Calculated properties

Compound	Symmetry	System	Theory	Remark	Effective mass of electrons [m_e]
Mg2SnSiN4	C2, monoclinic	(001) plane strained biaxially by +3.6%, remaining dimensions unchanged	r²SCAN	-	0.25
In5Al2P2As5	R3m, rhombohedral	under uniaxial strain of -1% in the [0001] direction	PBEsol	doubtful: the gap is so narrow that the bands may be inverted	0.03
ordered Mg0.5Zn0.5F2	Cmmm, orthorhombic	-	PBE	-	0.51
Mg2TiGeO6	R3, rhombohedral	at p = 10 GPa	PBE	-	1.48
tetragonal LiYO2	-	-	PBEsol	-	0.47
ordered AlP0.75As0.25	I-42m, tetragonal	under biaxial strain of +1% in the (001) plane	PBEsol	doubtful	0.30
Be3MgO4	Pm	-	PBE	-	0.50
Cs2SiSe3	C2/m, monoclinic	[001]–[010] shear strain: +5.4%	PBE+D3(BJ)	-	1.21
MgGeO2	P4mm, tetragonal	at p = 6 GPa	GLLB-SC	-	0.49
Na3LiNb4O12	C2, monoclinic	under biaxial strain of +0.75% in the (001) plane	PBEsol	-	3.72
ordered Sc0.8In0.2N	Immm, orthorhombic	-	PBEsol	-	0.29
LiLaSn2O6	I-42m, tetragonal	-	PBEsol	-	0.31
ZnSiO3	Imm2, orthorhombic	under uniaxial strain of +2.4% in the [100] direction	PBE	-	0.32
ordered Hf0.25Zr0.75O2	P-4m2, tetragonal	under uniaxial strain of +2.4% in the [110] direction	GLLB-SC	-	1.04
MgZn3O4	Pm	+1.5% biaxial strain in the (010) plane, other dimensions held	r²SCAN	-	0.24
PdBr2	C2/c, monoclinic	[001]–[010] shear strain: +3.6%	PBE+D3(BJ)	-	0.59
CdHgZn2S4	Cm	-3% biaxial strain in the (100) plane	AM05	-	0.12
YScTa2O8	P2	-	r²SCAN	doubtful	1.87
Ge5SiN8	R-3m	-1.2% uniaxial strain along [1-100]	r²SCAN	-	0.37
KLaSiS4	P21/m	-	r²SCAN	-	1.69
MgZnSn2O6	R3	-	PBE	-	0.23
KBaF3	Pm-3m, cubic	-	PBEsol+D3(BJ)	-	0.46
Na2WO4	Fd-3m	-	LDA	-	0.53
Y2ScInN4	Cm	-0.75% uniaxial strain along [100]	PBE	-	0.38